DFT results

| compound | space group | case | experimental value | functional | result |
|---|---|---|---|---|---|
| Li<sub>3</sub>PSe<sub>4</sub> (lithium tetraselenophosphate) | I-42m | - | - | r²SCAN | ε<sub>s</sub> 7.3 |
| W<sub>2</sub>MoTe<sub>2</sub>S<sub>2</sub>Se<sub>2</sub> | - | 2D sheet | - | HSE06@PBE | E<sub>vac</sub> − E<sub>VBM</sub> 5.20 eV |
| tistarite (titanium(III) oxide) | - | (0001) facet, film 6.9 angstroms in thickness | Ti2O3 (R-3c): work function = 3.9 eV (single crystal, (10-12) face, UHV cleaved) | GGA-PBEsol | electron work function 3.13 eV |
| calcium carbide-I (110) | I4/mmm | film 13.5 angstroms in thickness | - | HSE06@PBE | calculated bandgap 2.76 eV |